PBEsol gives a neutral vacancy on the Hf sublattice (VHf) in MgHfRh₄Zn₂ (No. 123) (32 atoms per supercell, pure elements as reference) a formation energy of 5.34 eV.
SevenNet-l3i5+D3(BJ) (machine-learned potential) gives a neutral Mg vacancy in MgSn2O3 (Pmmn) (24-atom cell, from the pure elements) a formation energy of 4.05 eV.
PBEsol gives a neutral Mn-on-Y antisite in YMnCo4 (F-43m) (24-atom cell, from the pure elements) a formation energy of 1.48 eV.
PBEsol predicts that a neutral vacancy on the Mg sublattice (VMg) in MgScCo₄B₄ (No. 123) (40 atoms per supercell, pure elements as reference) has a formation energy of 2.73 eV.
PBEsol gives a neutral Ge vacancy in BaAu2GeSn (P4/nmm) (30-atom cell, from the pure elements) a formation energy of 1.65 eV.
r²SCAN-L predicts that a neutral vacancy on the Si sublattice (VSi) in YNi₃Si₂ (No. 194) (36 atoms per supercell, pure elements as reference) (remark: doubtful: it includes the strain energy of another functional's geometry) has a formation energy of 2.53 eV.
HSE06 predicts that a neutral vacancy on the Sc sublattice (VSc) in Sc₃PdGa₅ (No. 157) (27 atoms per supercell, pure elements as reference) (remark: doubtful: it includes the strain energy of another functional's geometry) has a formation energy of 3.44 eV.
r2SCAN gives a neutral vacancy on the Se sublattice (VSe) (site 2 of 2) in ZrSSe (No. 31) (24 atoms per supercell, pure elements as reference) (remark: doubtful: it includes the strain energy of another functional's geometry) a formation energy of 3.59 eV.